Calculated properties

orthorhombic BaPt (Cmcm)
functional: r2SCAN
ΔH_f: -0.84 eV per atom

tetragonal In₂GeSe (I4̄2d)
functional: r2SCAN+rVV10
mean atomic volume: 29.2 Å³ per atom